[PBEsol + transition-state theory with r2SCAN vibrations] Al vacancy on the Al-terminated (11-1) surface of C2/m CuAl, most favorable surface distortion found within the unreconstructed surface's cell, bulk β = 125° (remark: the same calculation in r2SCAN missed its lab check on pure metals' adatoms; its lowest form is Al vacancy plus Al on Cu's site plus Cu on Al's site; another, rearranged cut of this plane is lower; this form of the face wouldn't be stable in equilibrium; the path runs obliquely to this direction): log10 of the defect diffusion coefficient in cm²/s at 300 °C perpendicular to [1-10] = -14.4, common logarithm of the surface mass-transport product δD (cm³/s) across [1-10] in stoichiometric material at 100 °C = -34.4, common logarithm of the surface mass-transport product δD (cm³/s) across [1-10] in stoichiometric material at 300 °C = -25.2, common logarithm of the surface mass-transport product δD (cm³/s) across [1-10] in stoichiometric material at 400 °C = -22.7
[r2SCAN + transition-state theory with r2SCAN vibrations] Al3Lu in Pm-3m, interstitial Al (remark: this method missed its lab check on diffusion in compounds; the barrier is too low for transition-state theory): log10 of the defect diffusion coefficient in cm²/s at 300 °C = -4.0
[r2SCAN + transition-state theory with r2SCAN vibrations] tetragonal Zr2Si in I4/mcm, Zr interstitial (remark: this method missed its lab check on diffusion in compounds): log₁₀ of the defect's own diffusivity parallel to c (cm²/s, not multiplied by defect concentration) at 300 °C = -5.3
[RPBE + transition-state theory with r2SCAN vibrations] tetragonal TaAl3 in I4/mmm, Al–vacancy pair on the Ta sublattice, Al3Ti-type structure (remark: the same calculation in r2SCAN missed its lab check on diffusion in compounds): log10 D_defect (cm²/s) at 300 °C, in-plane (⊥ c) = -37.4